In<sub>3</sub>Te<sub>4</sub> [R-3m], Re on the In site (ReIn) (site 2 of 2), 1 in 12 / r2SCAN+rVV10 / near-Fermi-level density of states (DOS, window half-width ≈ 0.4 eV) 0.340 states/eV per atom
RuCu<sub>3</sub>Al<sub>8</sub> [Pm-3m], Cd on the Al site (CdAl), 1 in 32 / DFT (r2SCAN) / near-Fermi-level density of states (DOS, window half-width ≈ 0.4 eV) 0.365 states/eV per atom
Be2CuGaSe4 [I-42m] / hybrid DFT (HSE06) / volume 19.5 A^3/atom
Be<sub>4</sub>Fe<sub>3</sub>RuSi<sub>4</sub> [Imm2] / DFT-PBEsol (remark: doubtful: it relaxed to a cell whose proportions differ from the given one's by over 8%) / formation enthalpy -0.50 eV per atom
Ta3Zn2N [P4132] / DFT-PBEsol / bulk elastic modulus 225 GPa
Ca2Ni3CuGa4 [P-4m2], neutral Cu-on-Ni antisite (5-fold site), 30-atom cell, from the pure elements / DFT (LDA) (remark: doubtful: it includes the strain energy of another functional's geometry) / formation energy 0.25 eV
ThCo<sub>2</sub>P<sub>2</sub> [P4/nmm] / DFT-PBEsol / length of lattice vector a 3.979 Å / unit-cell parameter c 9.025 Å / crystal density 9.575 g cm⁻³ / avg. NN distance r<sub>NN</sub> 2.417 Å / minimum interatomic distance 2.228 Å
Ga<sub>6</sub>AlN<sub>7</sub> [Cm], neutral N monovacancy (VN) (site 3 of 7), 28-atom cell, from the pure elements / hybrid DFT (HSE06) (remark: doubtful: it includes the strain energy of another functional's geometry) / formation energy 4.56 eV
orthorhombic calcium metagermanate perovskite, Cu on the Ca site (CuCa), 1 in 8 / r2SCANh (remark: doubtful) / computed largest gap near E<sub>F</sub> 2.235 eV
Ge5Si [P21/m], (010) surface, 6.0 Å film, hydrogen-capped / SCAN / E<sub>vac</sub> − E<sub>VBM</sub> 4.78 eV
Mg2Nb2O7 [C2/m] / DFT (r2SCAN) / harmonic average of the effective mass of holes over crystal directions 1.530 m_0
MgZr (110) [P4/nmm], 10.8 Å film / DFT (r2SCAN) / avg. NN distance r<sub>NN</sub> 3.058 Å / z<sub>max</sub> − z<sub>min</sub> of the slab's atomic positions 8.714 Å / minimum interatomic distance 3.015 Å